Calculated properties

Q: What does rVV10 give for orthorhombic As2 Ta1 W1 (#38) (remark: doubtful: it includes the strain energy of another functional's geometry)?
A: The energy of mixing ΔE_mix (reference states: WAs and TaAs, both in space group Cmcm) is 6.597 meV atom⁻¹.